DFT results

Sr2MgPt4Zn3 (P-4m2, tetragonal) / r²SCAN / PDOS(EF) of strontium 4d orbitals per eV per atom of Sr: 0.37 / PDOS(EF) of platinum 5d orbitals per eV per atom of Pt: 0.15 / PDOS(EF) of zinc 3d orbitals per eV per atom of Zn: 0.008
perovskite-type ScRh3B / r²SCAN / PDOS(EF) of scandium 3d orbitals per eV per atom of Sc: 0.049 / PDOS(EF) of rhodium 4d orbitals per eV per atom of Rh: 1.07 / PDOS(EF) of boron 2p orbitals per eV per atom of B: 0.017
Mo6Cr7 (R-3m, rhombohedral) / r²SCAN / PDOS(EF) of molybdenum 4d orbitals per eV per atom of Mo: 0.97 / PDOS(EF) of chromium 3d orbitals per eV per atom of Cr: 1.03
Zr3Cu4P2 (P-62m, hexagonal) / r²SCAN / PDOS(EF) of zirconium 4d orbitals per eV per atom of Zr: 0.80 / PDOS(EF) of copper 3d orbitals per eV per atom of Cu: 0.096 / PDOS(EF) of phosphorus 3p orbitals per eV per atom of P: 0.077
Ta2Co3Ir3 (Pmmm) / r²SCAN / PDOS(EF) of tantalum 5d orbitals per eV per atom of Ta: 0.18 / PDOS(EF) of cobalt 3d orbitals per eV per atom of Co: 0.78 / PDOS(EF) of iridium 5d orbitals per eV per atom of Ir: 0.48
Co2Zn (I4/mmm, tetragonal) / r²SCAN / PDOS(EF) of cobalt 3d orbitals per eV per atom of Co: 0.60 / PDOS(EF) of zinc 3d orbitals per eV per atom of Zn: 0.012
RhIr2 (P4/mmm, tetragonal) / r²SCAN / PDOS(EF) of rhodium 4d orbitals per eV per atom of Rh: 1.00 / PDOS(EF) of iridium 5d orbitals per eV per atom of Ir: 0.90
Zr5Bi4 (I4/m, tetragonal) / r2SCAN+rVV10 / PDOS(EF) of zirconium 4d orbitals per eV per atom of Zr: 1.17 / PDOS(EF) of bismuth 6s orbitals per eV per atom of Bi: 0.010 / PDOS(EF) of bismuth 6p orbitals per eV per atom of Bi: 0.18
BaMg2ZnSi (I4mm, tetragonal) / r²SCAN / PDOS(EF) of barium 5d orbitals per eV per atom of Ba: 0.59 / PDOS(EF) of zinc 3d orbitals per eV per atom of Zn: 0.005 / PDOS(EF) of silicon 3p orbitals per eV per atom of Si: 0.31
Sr3Sn2Bi4 (C2/c, monoclinic) / r2SCAN+rVV10 / PDOS(EF) of strontium 4d orbitals per eV per atom of Sr: 0.047 / PDOS(EF) of tin 5s orbitals per eV per atom of Sn: 0.015 / PDOS(EF) of tin 5p orbitals per eV per atom of Sn: 0.13 / PDOS(EF) of bismuth 6s orbitals per eV per atom of Bi: 0.013 / PDOS(EF) of bismuth 6p orbitals per eV per atom of Bi: 0.11
Cs3Ce3PuSe8 (R-3m, rhombohedral) / r2SCAN+rVV10 / PDOS(EF) of cerium 5d orbitals per eV per atom of Ce: 0.017 / PDOS(EF) of cerium 4f orbitals per eV per atom of Ce: 4.27 / PDOS(EF) of plutonium 6d orbitals per eV per atom of Pu: 0.008 / PDOS(EF) of plutonium 5f orbitals per eV per atom of Pu: 3.23 / PDOS(EF) of selenium 4p orbitals per eV per atom of Se: 0.022
NbPt4Be3 (P4/mmm, tetragonal) / r²SCAN / PDOS(EF) of niobium 4d orbitals per eV per atom of Nb: 0.85 / PDOS(EF) of platinum 5d orbitals per eV per atom of Pt: 0.21
Ca3OsN3 (P63/m) / r²SCAN / PDOS(EF) of calcium 3d orbitals per eV per atom of Ca: 0.20 / PDOS(EF) of osmium 5d orbitals per eV per atom of Os: 0.61 / PDOS(EF) of nitrogen 2p orbitals per eV per atom of N: 0.13
Zr4AgZn5 (P4/mmm) / r²SCAN / PDOS(EF) of zirconium 4d orbitals per eV per atom of Zr: 0.73 / PDOS(EF) of silver 4d orbitals per eV per atom of Ag: 0.027 / PDOS(EF) of zinc 3d orbitals per eV per atom of Zn: 0.009
Ba7La (Fm-3m) / r²SCAN / PDOS(EF) of barium 5d orbitals per eV per atom of Ba: 0.70 / PDOS(EF) of lanthanum 5d orbitals per eV per atom of La: 1.83 / PDOS(EF) of lanthanum 4f orbitals per eV per atom of La: 0.044
Ba3Zn3Ge2 (Cmcm, orthorhombic) / r²SCAN / PDOS(EF) of barium 5d orbitals per eV per atom of Ba: 0.61 / PDOS(EF) of zinc 3d orbitals per eV per atom of Zn: 0.007 / PDOS(EF) of germanium 4s orbitals per eV per atom of Ge: 0.018 / PDOS(EF) of germanium 4p orbitals per eV per atom of Ge: 0.39
TiFe2Rh (F-43m, cubic) / r²SCAN / PDOS(EF) of titanium 3d orbitals per eV per atom of Ti: 0.43 / PDOS(EF) of iron 3d orbitals per eV per atom of Fe: 0.19 / PDOS(EF) of rhodium 4d orbitals per eV per atom of Rh: 0.16
Ba3Ag11 (Immm, orthorhombic) / r²SCAN / PDOS(EF) of barium 5d orbitals per eV per atom of Ba: 0.55 / PDOS(EF) of silver 4d orbitals per eV per atom of Ag: 0.028
Ti2Ni2Zn (Immm, orthorhombic) / r²SCAN / PDOS(EF) of titanium 3d orbitals per eV per atom of Ti: 1.57 / PDOS(EF) of nickel 3d orbitals per eV per atom of Ni: 0.63 / PDOS(EF) of zinc 3d orbitals per eV per atom of Zn: 0.015
Ba2AuGe3 (P-6m2, hexagonal) / r²SCAN / PDOS(EF) of barium 5d orbitals per eV per atom of Ba: 0.63 / PDOS(EF) of gold 5d orbitals per eV per atom of Au: 0.22 / PDOS(EF) of germanium 4s orbitals per eV per atom of Ge: 0.095 / PDOS(EF) of germanium 4p orbitals per eV per atom of Ge: 0.87
Sc6ON5 (C2/m) / r²SCAN / PDOS(EF) of scandium 3d orbitals per eV per atom of Sc: 0.23 / PDOS(EF) of oxygen 2p orbitals per eV per atom of O: 0.026 / PDOS(EF) of nitrogen 2p orbitals per eV per atom of N: 0.033
PdBi (P2_1/c, monoclinic) / r²SCAN / PDOS(EF) of palladium 4d orbitals per eV per atom of Pd: 0.26 / PDOS(EF) of bismuth 6s orbitals per eV per atom of Bi: 0.057 / PDOS(EF) of bismuth 6p orbitals per eV per atom of Bi: 0.49
MgPt6Zn5 (Immm, orthorhombic) / r²SCAN / PDOS(EF) of platinum 5d orbitals per eV per atom of Pt: 0.18 / PDOS(EF) of zinc 3d orbitals per eV per atom of Zn: 0.008
Ta5N6 (P6_3/mcm, hexagonal) / r²SCAN / PDOS(EF) of tantalum 5d orbitals per eV per atom of Ta: 0.59 / PDOS(EF) of nitrogen 2p orbitals per eV per atom of N: 0.13
LiCdZnF6 (P42nm) / r²SCAN / PDOS(EF) of cadmium 4d orbitals per eV per atom of Cd: 0.19 / PDOS(EF) of zinc 3d orbitals per eV per atom of Zn: 0.44 / PDOS(EF) of fluorine 2p orbitals per eV per atom of F: 0.28
Bi3TcO7 (P2_1, monoclinic) / r²SCAN / PDOS(EF) of bismuth 6s orbitals per eV per atom of Bi: 0.032 / PDOS(EF) of bismuth 6p orbitals per eV per atom of Bi: 0.025 / PDOS(EF) of technetium 4d orbitals per eV per atom of Tc: 1.06 / PDOS(EF) of oxygen 2p orbitals per eV per atom of O: 0.15
Sc3RuPd2Ge3 (Amm2, orthorhombic) / r²SCAN / PDOS(EF) of scandium 3d orbitals per eV per atom of Sc: 0.44 / PDOS(EF) of ruthenium 4d orbitals per eV per atom of Ru: 0.78 / PDOS(EF) of palladium 4d orbitals per eV per atom of Pd: 0.33 / PDOS(EF) of germanium 4s orbitals per eV per atom of Ge: 0.029 / PDOS(EF) of germanium 4p orbitals per eV per atom of Ge: 0.32
CaRhAs (I4/mmm, tetragonal) / r²SCAN / PDOS(EF) of calcium 3d orbitals per eV per atom of Ca: 0.24 / PDOS(EF) of rhodium 4d orbitals per eV per atom of Rh: 0.93 / PDOS(EF) of arsenic 4s orbitals per eV per atom of As: 0.033 / PDOS(EF) of arsenic 4p orbitals per eV per atom of As: 0.37
CaLaIrCu (Amm2, orthorhombic) / r²SCAN / PDOS(EF) of calcium 3d orbitals per eV per atom of Ca: 0.35 / PDOS(EF) of lanthanum 5d orbitals per eV per atom of La: 0.63 / PDOS(EF) of lanthanum 4f orbitals per eV per atom of La: 0.080 / PDOS(EF) of iridium 5d orbitals per eV per atom of Ir: 0.27 / PDOS(EF) of copper 3d orbitals per eV per atom of Cu: 0.053
Ag6PtF12 (R-3, rhombohedral) / r²SCAN / PDOS(EF) of silver 4d orbitals per eV per atom of Ag: 0.82 / PDOS(EF) of platinum 5d orbitals per eV per atom of Pt: 0.11 / PDOS(EF) of fluorine 2p orbitals per eV per atom of F: 0.17
BaAu3Al2 (Cmcm, orthorhombic) / r²SCAN / PDOS(EF) of barium 5d orbitals per eV per atom of Ba: 0.74 / PDOS(EF) of gold 5d orbitals per eV per atom of Au: 0.093 / PDOS(EF) of aluminum 3p orbitals per eV per atom of Al: 0.54
Nb2Te3Se (P-6m2) / r2SCAN+rVV10 / PDOS(EF) of niobium 4d orbitals per eV per atom of Nb: 0.84 / PDOS(EF) of tellurium 5s orbitals per eV per atom of Te: 0.006 / PDOS(EF) of tellurium 5p orbitals per eV per atom of Te: 0.14 / PDOS(EF) of selenium 4p orbitals per eV per atom of Se: 0.17